First-principles data

Ba3NiTa2O9 (space group P-3m1), neutral O vacancy, O-rich
functional: r²SCAN+U
defect formation energy: 6.42 eV

Mg$_{2}$Ni$_{3}$P (space group R$\bar{3}$m)
functional: r2SCAN
density: 5.63 g/cm³
energy above competing phases: -42 meV/atom
cohesive energy: 3.94 eV/atom
states at Fermi level: 0.52 per eV per atom

Sb2O2(SeO4) (space group C2/c)
functional: HSE06
volume: 16.5 Å³/atom

Dy$_{2}$Ir$_{2}$Zn (space group Immm)
functional: r2SCAN
density: 13.05 g/cm³
energy above competing phases: -43 meV/atom
states at Fermi level: 0.45 per eV per atom

Ce$_{2}$FeRu$_{3}$ (space group R$\bar{3}$m)
functional: r²SCAN+rVV10
net moment: 0.00 μB/atom

ZnGeSbAs (space group Cc)
functional: HSE06 with spin-orbit coupling where it matters, averaged at 300 K, over all directions
mean hole mass in HSE06: 0.23 mₑ

YU$_{2}$O$_{7}$ (space group I4)
functional: r2SCAN
energy of formation: -3.45 eV/atom

BiInS$_{2}$ (space group P2$_{1}$/m)
functional: HSE06
calculated least direct gap: 0.22 eV
calculated band gap with spin-orbit coupling: 0.00 eV

ScMg$_{2}$ (space group Cmcm)
functional: r2SCAN
calculated band gap: 0.00 eV

CaPdIn$_{5}$ (space group P4/mmm)
functional: PBEsol
volume: 23.2 Å³/atom

Cs$_{24}$Pr$_{8}$ScSb$_{15}$O$_{48}$ (space group P3m1)
functional: HSE06
remark: 4f levels left out
calculated band gap: 3.16 eV

Ge3Te4 (space group R-3m), (01-18) surface
functional: r2SCAN
surface energy: 0.16 J/m2

ZnGa$_{2}$Ge$_{3}$Te$_{2}$ (space group C2), neutral tellurium vacancy defect (Vac$_{\mathrm{Te}}$), Te-rich conditions
functional: r2SCAN
defect formation energy: 2.65 eV

Na$_{3}$Pt$_{4}$Ge$_{4}$ (space group I$\bar{4}$3m)
functional: r2SCAN
energy of formation: -0.54 eV/atom

HfW$_{2}$O$_{8}$ (space group C2/c)
functional: HSE06
least vertical distance from the electrons' band to the next, near its edge, in HSE06, up to 5 eV: 0.19 eV

AgCdInPo3 (space group Cm), (010) surface
functional: r2SCAN
ionization energy: 4.94 eV